DFT results

ZrNiGe (P6_3mc) was studied in PBEsol+DMFT, where its max. long-lived d moment (PM state) equals 0.050 Bohr magnetons, its largest instantaneous d-shell magnetic moment equals 1.017 Bohr magnetons and its mass enhancement m*/m equals 1.126.
Measurements on SmOs2 (P63/mmc) find a saturation moment per atom of 0.067 μB (MgZn2 type, 0 K). C14 SmOs2 was studied in DFT-PBEsol, where its net magnetic moment μ equals 1.71 μB per atom.
Within r2SCAN+rVV10, the (0001) surface plane of Co2Pt3Ni (P-3m1) (12.9 Å slab) is found to have a net magnetic moment μ of 0.96 μB per atom.
Within DFT-PBEsol, neutral Mn on the Cr site in MnCr2TeO8 (Cmmm) (24-atom supercell, elemental reference states) (remark: not the ground state) is found to have a defect formation enthalpy ΔH_f of 0.74 eV.